Formula	Space group	Case	Method	Result
LaCuGa3	I4mm	-	DFT-r2SCAN	density of states at the Fermi level 0.31 per eV per atom
Hf2Zr3Rh2	C2/m	-	DFT-r2SCAN	ε″ (interband, 3 eV) 12; ε″ (interband, 5 eV) 11
Np2TcIr3P4	P-4m2, #115	-	DFT-r2SCAN	DOS(E_F) (with SOC) 0.42 per eV per atom
Y3RhIr2In3	P-62m, #189	-	DFT-r2SCAN	ε″ (interband, 3 eV) 15; ε″ (interband, 5 eV) 8.0
WCrIr2	I4/mmm, #139	-	DFT-r2SCAN	mean atoms-in-molecules (AIM) basin volume for W 13.2 Å³; mean atoms-in-molecules (AIM) basin volume for Cr 9.4 Å³; mean atoms-in-molecules (AIM) basin volume for Ir 17.0 Å³
Cu2NiSn3S8	R-3m, #166	-	r2SCAN shifted to the HSE06 gap	theoretical onset energy in excess of the band gap E_g 0.23 eV; energy at which direct absorption first reaches 10 per micrometre 2.19 eV; direct contribution to the absorption coefficient at 589 nm 8.1 per μm; photovoltaic efficiency limit of a 0.5 μm film from direct optical transitions 25.6 %
Sr4GeN4	C2/c, #15	-	DFT-r2SCAN	m_e* at 3° from c 0.29 mₑ; electron mass parallel to the b-axis 0.31 mₑ; m_e* at 3° from the (100) plane normal 0.35 mₑ
Cr3Al	Pm-3n, #223	-	DFT-r2SCAN	Cr 3d orbital occupancy per atom 5.0; Cr 3d-band center vs. E_F (occupied states) -2.52 eV; Al 3p orbital occupancy per atom 2.6; Al 3p-band center vs. E_F (occupied states) -3.32 eV
CoSn4	P3121, #152	recoil-free γ-ray resonance absorption by tin-119	DFT-r2SCAN	average isomer shift relative to CaSnO3 or SnO2 2.33 mm/s
SrCaPdGa	Amm2, #38	-	DFT-r2SCAN	V/N 27.7 Å^3/atom
Y4Ag3Ga	R-3m, #166	-	DFT-r2SCAN	abs. cross section per particle volume (small sphere in water, 400–700 nm) 21 μm²/μm³; abs. cross section per particle volume (small sphere in water, 700–1350 nm) 9.3 μm²/μm³
NbO(PO4)	Cc, #9	-	r2SCAN shifted to the HSE06 gap	refractive index extrapolated to infinite wavelength 1.90; electronic contribution to the dielectric constant 3.60; refractive index n (λ = 589 nm) 1.94; long-wavelength refractive-index anisotropy 0.159; birefringence at 589 nm 0.173; Abbe number 29